cubic perovskite BaTiO₃ (shear strain of +2.4% between the [001] and [110] directions) was studied in PET-OMat-S (machine-learned potential), where its strain-induced change in total energy equals 2.831 meV atom⁻¹ and its shear component of the stress tensor equals 2.862 GPa.
perovskite KNiF3 [Pm-3m] (-0.8% biaxial strain in the (001) plane) was studied in CHGNet 0.3.0+D3(BJ) (machine-learned potential), where its strain-induced change in total energy equals 0.712 meV atom⁻¹ and its mean in-plane stress (negative in compression) equals -1.170 GPa.
AsF5 [I4/m] (-1.6% biaxial strain in the (001) plane) was studied in r²SCAN+D4, where its strain-induced change in total energy equals 0.582 meV atom⁻¹ and its mean in-plane stress (negative in compression) equals -0.471 GPa.
Cd₃TeO₆ [P2₁/c] ((010)-plane biaxial strain: -1.5%) was studied in PET-MAD-S 1.6 (machine-learned potential), where its strain-induced change in total energy equals 3.746 meV atom⁻¹ and its mean in-plane stress (negative in compression) equals -3.240 GPa.
Within GFN1-xTB (tight binding), GeSi₅ [C2/m] (uniaxial strain ∥ [010]: -1.5%) is found to have a strain-induced change in total energy of 1.903 meV atom⁻¹ and a longitudinal stress in uniaxial tension (+) or compression (−) of -1.857 GPa.
LaTi2BiO6 [R32] (+1.6% biaxial strain in the (0001) plane) was studied in SevenNet-l3i5 (machine-learned potential), where its strain-induced change in total energy equals 4.306 meV atom⁻¹ and its mean in-plane stress (negative in compression) equals 3.453 GPa.
Within DFT-PBE, CuAu-ordered In₀.₅Ga₀.₅Sb [P-4m2] ((001)-plane biaxial strain: -0.5%) is found to have a strain-induced change in total energy of 0.338 meV atom⁻¹ and a mean in-plane stress (negative in compression) of -0.321 GPa.
15R-SiC (+2.4% biaxial strain parallel to (0001), zero out-of-plane strain) was studied in PET-OMAD-S+D3(BJ) (machine-learned potential), where its strain-induced change in total energy equals 20.88 meV atom⁻¹ and its mean in-plane stress (negative in compression) equals 13.01 GPa.
InGa₄AlN₆ [Cm] ((010)-plane biaxial strain: +2%) was studied in GFN1-xTB (tight binding), where its strain-induced change in total energy equals 6.031 meV atom⁻¹ and its mean in-plane stress (negative in compression) equals 3.510 GPa.
Within PET-MAD-S 1.6 (machine-learned potential), In₂GaP₃ [I-4m2] ((110)-plane biaxial strain: -1%) is found to have a strain-induced change in total energy of 1.355 meV atom⁻¹ and a mean in-plane stress (negative in compression) of -0.964 GPa.
CoPdGe₂ [Pmn2₁] (uniaxial strain ∥ [100]: +3%) was studied in PET-MAD-S 1.6 (machine-learned potential), where its strain-induced change in total energy equals 4.258 meV atom⁻¹ and its longitudinal stress in uniaxial tension (+) or compression (−) equals 2.865 GPa.
GaBP₂ [P3m1] (+2% biaxial strain parallel to (0001), zero out-of-plane strain) was studied in DFT (LDA), where its strain-induced change in total energy equals 10.32 meV atom⁻¹ and its mean in-plane stress (negative in compression) equals 5.173 GPa.